First-principles data

## Mg2Al in C2/c
HSE results
enthalpy of formation: 0.02 eV/atom

## AlGa6As7 in R3m
PET-OMat-S+D3(BJ) (machine-learned potential) results
enthalpy of formation: -0.31 eV/atom

## Pt2Ni2CuRu3 in I4mm
MS0 results
remark: doubtful: it includes the strain energy of another functional's geometry
enthalpy of formation: 0.13 eV/atom

## Ba3Cd2P4 in C2/m
r²SCAN results
enthalpy of formation: -0.83 eV/atom

## ZrTi5AlSb2 in Amm2
r2SCAN-L results
remark: doubtful: it includes the strain energy of another functional's geometry
enthalpy of formation: -0.40 eV/atom

## Y4Ir3Au in P4/mmm
r²SCAN results
enthalpy of formation: -0.94 eV/atom

## LiCu3 in Pm-3m
GGA-PBEsol results
enthalpy of formation: -0.01 eV/atom

## CrPt12Zn3 in P4/mmm
r²SCAN results
enthalpy of formation: -0.37 eV/atom

## WTaMoRu5 in Cm
PET-OMat-S (machine-learned potential) results
enthalpy of formation: -0.08 eV/atom

## Lu2AsSb in R-3m
r²SCAN results
enthalpy of formation: -1.44 eV/atom

## Sc3S4 in C2/m
GGA-PBEsol results
enthalpy of formation: -2.03 eV/atom

## CoPtSi2 in Pmc21
r²SCAN results
enthalpy of formation: -0.59 eV/atom

## Nb4N5 in I4/m
RPA@r2SCAN results
enthalpy of formation: -1.08 eV/atom

## AuSnBi in R-3m
r²SCAN results
remark: doubtful: it includes the strain energy of another functional's geometry
enthalpy of formation: 0.05 eV/atom

## SrPt4O8 in R-3m
r²SCAN results
remark: doubtful: the cells may be in different spin or electronic states, so their differences needn't come from the stated change
enthalpy of formation: -0.85 eV/atom

## Ti2InTe4 in P2/m
HSE results
enthalpy of formation: -0.69 eV/atom

## La5As4P in R-3m
GGA-PBEsol results
enthalpy of formation: -1.54 eV/atom

## LuZn2 in P6/mmm
WC results
remark: doubtful: it includes the strain energy of another functional's geometry
enthalpy of formation: -0.35 eV/atom

## pyrite-type PbO2
DFT-LDA results
enthalpy of formation: -1.18 eV/atom
measured: PbO2 (plattnerite, P42/mnm): formation enthalpy = -277.4 kJ/mol (298.15 K)

## SnPb3 in Pmmn
TPSS results
remark: doubtful: it includes the strain energy of another functional's geometry
enthalpy of formation: 0.30 eV/atom

## Sc6TeO12 in R-3
r²SCAN results
enthalpy of formation: -3.38 eV/atom

## BaCaRh2O8 in C2
SOGGA results
remark: doubtful: it includes the strain energy of another functional's geometry
enthalpy of formation: -1.30 eV/atom

## CaSbTe2F in P4/nmm
PET-MAD-S 1.6+D3(BJ) (machine-learned potential) results
enthalpy of formation: -1.68 eV/atom

## BaZn2 in C2/c
HSE results
remark: doubtful: it includes the strain energy of another functional's geometry
enthalpy of formation: -0.16 eV/atom

## Y4AsP2Sb in Imma, Imma-ordered, unlike-pair fraction 46%
MACE-MPA-0 (machine-learned potential) results
enthalpy of formation: -1.47 eV/atom

## C9H4BrN3S2 in P21/c
r2SCAN+D3(BJ) results
enthalpy of formation: 0.07 eV/atom

## LiK2F6 in P-62m
LAK results
remark: doubtful: it includes the strain energy of another functional's geometry
enthalpy of formation: -1.81 eV/atom

## Ge7C in Pmm2
GGA-PBEsol results
enthalpy of formation: 0.26 eV/atom

## Fe8Pt in I4/mmm, spins ferromagnetic
r²SCAN results
enthalpy of formation: -0.11 eV/atom

## YIn4 in P21/m
MACE-MPA-0 (machine-learned potential) results
enthalpy of formation: -0.28 eV/atom

## CaCu3SiGe3O12 in R-3
GGA-PBEsol results
enthalpy of formation: -1.65 eV/atom

## AuIn3As2Se2 in P-4m2
GGA-PBEsol results
enthalpy of formation: -0.22 eV/atom